DFT results

bare rutile GeO2(110), reaction Ge* + 4 Hhfac(g) → Ge vacancy holding 4 H + Ge(hfac)4(g) at a top Ge atom (originally bonded to 5 O), 1.43 nm² cell / ωB97M-V//r²SCAN+rVV10 (remark: r2SCAN+rVV10 missed its lab check on which materials etch; sensitive to the slab's thickness) / total reaction energy per atom removed -1.33 eV
SnF4(001), reaction Sn* + 4 F* + 4 H2(g) → Sn vacancy + SnH4(g) + 4 HF(g) at a top Sn atom (originally bonded to 6 F), 1.65 nm² cell / r²SCAN+rVV10 (remark: this method missed its lab check on which materials etch) / total reaction energy per atom removed 6.12 eV